crystal; case; method; remark; result
clean (111) facet of Pt; reaction MoOF4 → MoF4* + O*, 1.07 nm² surface unit cell, gas-phase pressure of 10 Pa; transition-state theory on optB88-vdW//r²SCAN+rVV10; "r2SCAN+rVV10 missed its lab check on sticking probabilities; its electronic state is in doubt; the product can fall back, so it assumes a further step that takes 1 s; with estimated vibrations"; "log10 of the net rate per site in s⁻¹ at 150 °C, ignoring competing reactions -15.9; log10 of the net rate per site in s⁻¹ at 250 °C, ignoring competing reactions -15.2; log10 of the net rate per site in s⁻¹ at 350 °C, ignoring competing reactions -14.6; log10 of the net rate per site in s⁻¹ at 450 °C, ignoring competing reactions -14.2"
clean (111) facet of Cu; reaction HfCp(OMe)3 → Hf(C5H5)(OMe)2* + OMe* (HfCp(OMe)3 = (cyclopentadienyl)trimethoxohafnium), 0.88 nm² surface unit cell, gas-phase pressure of 10 Pa; transition-state theory on r²SCAN+rVV10; "this method missed its lab check on sticking probabilities; crowded by its periodic images; the product can fall back, so it assumes a further step that takes 1 s"; "log10 of the net rate per site in s⁻¹ at 150 °C, ignoring competing reactions -4.2; log10 of the net rate per site in s⁻¹ at 250 °C, ignoring competing reactions -6.5; log10 of the net rate per site in s⁻¹ at 350 °C, ignoring competing reactions -8.1; log10 of the net rate per site in s⁻¹ at 450 °C, ignoring competing reactions -9.2"
amorphous Ta2O5 surface bearing 4.7 OH groups per nm²; "reaction O-H* + Hf(NMe2)4 → O-Hf(NMe2)3* + HNMe2 (Hf(NMe2)4 = tetrakis(dimethylamido)hafnium) at a full inhibitor layer of bis(dimethylamino)dimethylsilane (bound by SiMe2(NMe2)2 + H* → SiC4H12N* + C2H7N; 3.1 per nm²), less one molecule per cell,, 1.27 nm² surface unit cell, gas-phase pressure of 10 Pa"; transition-state theory on HSE06-D3(BJ)//r²SCAN+rVV10; "not checked against measurements; from a constrained structure, not a true saddle; one patch of a glass that a learned potential made; the slab has a lower form; with estimated vibrations"; "log10 of the net rate per site in s⁻¹ at 150 °C, ignoring competing reactions -1.1; log10 of the net rate per site in s⁻¹ at 250 °C, ignoring competing reactions -2.2; log10 of the net rate per site in s⁻¹ at 350 °C, ignoring competing reactions -2.9"
amorphous SiO2 surface bearing 4.1 OH groups per nm²; "reaction O-[C5H13O2Si]* + Hf(NMe2)4 → O-Hf(NMe2)3* + [C5H13O2Si]NMe2 (Hf(NMe2)4 = tetrakis(dimethylamido)hafnium) at a full inhibitor layer of trimethoxy(propyl)silane (bound by Si(nPr)(OMe)3 + H* → SiC5H13O2* + CH4O; 2.8 per nm²), 1.45 nm² surface unit cell, gas-phase pressure of 10 Pa"; transition-state theory on optB88-vdW//r²SCAN+rVV10; "not checked against measurements; one patch of a glass that a learned potential made; the slab has a lower form; with estimated vibrations"; "log10 of the net rate per site in s⁻¹ at 150 °C, ignoring competing reactions -30.0; log10 of the net rate per site in s⁻¹ at 250 °C, ignoring competing reactions -25.3; log10 of the net rate per site in s⁻¹ at 350 °C, ignoring competing reactions -22.1"
clean germanium (100) surface with p(2×2) ordering of buckled dimers; reaction GeCl4 → GeCl3* + Cl*, 1.28 nm² surface unit cell, gas-phase pressure of 10 Pa; transition-state theory on optB88-vdW//r²SCAN+rVV10; "r2SCAN+rVV10 missed its lab check on sticking probabilities; a lower path may exist"; "log10 of the net rate per site in s⁻¹ at 150 °C, ignoring competing reactions 3.3; log10 of the net rate per site in s⁻¹ at 250 °C, ignoring competing reactions 2.8; log10 of the net rate per site in s⁻¹ at 350 °C, ignoring competing reactions 2.4; log10 of the net rate per site in s⁻¹ at 450 °C, ignoring competing reactions 2.2"
a-Si3N4 surface bearing 4.3 NH2 groups and 4.3 NH groups per nm²; "reaction C2H7ClNSi* + H* → C2H8ClNSi at a full inhibitor layer of dichlorodimethylsilane (bound by SiMe2Cl2 + H* → SiC2H6Cl* + HCl; 2.6 per nm²), A = 1.16 nm² per cell"; transition-state theory on ωB97M-V//r²SCAN+rVV10; "r2SCAN+rVV10 missed its lab check on layers' densities and losses; its edge-sharing tetrahedra may be unusually reactive; one patch of a glass that a learned potential made; the adsorbed product is no minimum; the loss may only thin the layer; the products lie above the transition state; the slab has a lower form"; "log10 of the net rate per site in s⁻¹ at 150 °C, ignoring competing reactions -24.4; log10 of the net rate per site in s⁻¹ at 250 °C, ignoring competing reactions -16.1; log10 of the net rate per site in s⁻¹ at 350 °C, ignoring competing reactions -10.4; log10 of the net rate per site in s⁻¹ at 450 °C, ignoring competing reactions -6.4"
Cu2O(100) model of the Cu native oxide, with 5.6 bridging OH sites per nm²; "reaction [C2H3O2]* + HfCl4 → Cl* + [C2H3O2]HfCl3* at a full inhibitor layer of acetic acid (bound by AcOH + OH* → C2H3O2* + H2O; 5.6 per nm²), less one molecule per cell,, 1.43 nm² surface unit cell, gas-phase pressure of 10 Pa"; transition-state theory on HSE06-D3(BJ)//r²SCAN+rVV10; "not checked against measurements; the product can fall back, so it assumes a further step that takes 1 s; with estimated vibrations"; "log10 of the net rate per site in s⁻¹ at 150 °C, ignoring competing reactions -5.1; log10 of the net rate per site in s⁻¹ at 250 °C, ignoring competing reactions -4.1; log10 of the net rate per site in s⁻¹ at 350 °C, ignoring competing reactions -3.5"
clean (0001) facet of Ru; "reaction Ru(chd)(CO)3 → Ru(chd)(CO)2* + CO* (Ru(chd)(CO)3 = tricarbonyl(1,3-cyclohexadiene)ruthenium) at a full inhibitor layer of pyridine (bound by pyridine → pyridine*; 2.5 per nm²), less one molecule per cell,, 1.57 nm² surface unit cell, gas-phase pressure of 10 Pa"; transition-state theory on optB88-vdW//r²SCAN+rVV10; "not checked against measurements; from a constrained structure, not a true saddle; other bonds change too; with estimated vibrations"; "log10 of the net rate per site in s⁻¹ at 150 °C, ignoring competing reactions 4.2; log10 of the net rate per site in s⁻¹ at 250 °C, ignoring competing reactions 4.1; log10 of the net rate per site in s⁻¹ at 350 °C, ignoring competing reactions 4.1"
bare Mo(110); "reaction Mo(CO)6 → Mo(CO)5* + CO* at a full inhibitor layer of butyl(dimethylamino)dimethylsilane (bound by SiMe2(nBu)(NMe2) → SiC8H20N* + ½ H2; 2.0 per nm²), less one molecule per cell,, 1.54 nm² cell, gas at 10 Pa"; transition-state theory on r²SCAN+rVV10; "not checked against measurements; with estimated vibrations"; "log10 of the net rate per site in s⁻¹ at 150 °C, ignoring competing reactions 4.2; log10 of the net rate per site in s⁻¹ at 250 °C, ignoring competing reactions 4.2; log10 of the net rate per site in s⁻¹ at 350 °C, ignoring competing reactions 4.1"
amorphous Al2O3 surface bearing 7.2 OH groups per nm²; reaction OH* + imidazole → N2C3H3* + H2O, 1.11 nm² surface unit cell, gas-phase pressure of 10 Pa; transition-state theory on optB88-vdW//r²SCAN+rVV10; "r2SCAN+rVV10 missed its lab check on sticking probabilities; one patch of a glass that a learned potential made; other bonds change too; the slab has a lower form"; "log10 of the net rate per site in s⁻¹ at 150 °C, ignoring competing reactions -12.1; log10 of the net rate per site in s⁻¹ at 250 °C, ignoring competing reactions -6.7; log10 of the net rate per site in s⁻¹ at 350 °C, ignoring competing reactions -4.2; log10 of the net rate per site in s⁻¹ at 450 °C, ignoring competing reactions -3.2"
TiN(111) + 1 ML O (next-layer N sites) + 1/3 ML H (on O); reaction Mo(cht)(CO)3 → Mo(cht)(CO)2* + CO (Mo(cht)(CO)3 = tricarbonyl(cycloheptatriene)molybdenum), 0.93 nm² surface unit cell, gas-phase pressure of 10 Pa; transition-state theory on rev-vdW-DF2//r²SCAN+rVV10; "this method missed its lab check on sticking probabilities; a higher saddle may lie on the way"; "log10 of the net rate per site in s⁻¹ at 150 °C, ignoring competing reactions -12.6; log10 of the net rate per site in s⁻¹ at 250 °C, ignoring competing reactions -10.6; log10 of the net rate per site in s⁻¹ at 350 °C, ignoring competing reactions -9.1; log10 of the net rate per site in s⁻¹ at 450 °C, ignoring competing reactions -8.1"
clean (110) facet of W; "reaction Mo(NtBu)2(NMe2)2 → Mo(NtBu)2(NMe2)* + NMe2* (Mo(NtBu)2(NMe2)2 = bis(tert-butylimido)bis(dimethylamido)molybdenum) at a full inhibitor layer of butanal (bound by butanal → C4H7O* + ½ H2; 4.0 per nm²), 1.48 nm² surface unit cell, gas-phase pressure of 10 Pa"; transition-state theory on r²SCAN+rVV10; "not checked against measurements; a structure isn't fully relaxed; from a constrained structure, not a true saddle; the final products' energy is unknown; the inhibitors move aside, over an unknown barrier; with estimated vibrations"; "log10 of the net rate per site in s⁻¹ at 150 °C, ignoring competing reactions -53.0; log10 of the net rate per site in s⁻¹ at 250 °C, ignoring competing reactions -44.1; log10 of the net rate per site in s⁻¹ at 350 °C, ignoring competing reactions -38.1"